Simulation summary

bare Si(100) p(2×2) surface with tilted dimers, surface Si atom (bonded to 3 Si, and to B of the adsorbate; 0.3 Å below the adsorbate-free surface's top heavy atom) beside reacted BF3 (split into BF2 (on Si) and F (on Si)), surface coverage 0.85 nm⁻²; r2SCAN on r2SCAN+rVV10 geometries (remark: other products may be lower); initial-state Bader charge of Si (no core hole) 0.53 e; Si Bader charge (core-hole state, incl. hole charge) -1.17 e
α-quartz silicon(IV) oxide (P3221), C-Na pair (C(Si)–Na(i)), defect charge of +1; DFT-r2SCAN; Bader charge on a single Si atom at 3.8 Å from the defect centre 3.25 e; Bader charge on a single Si atom at 4.2 Å from the defect centre 3.26 e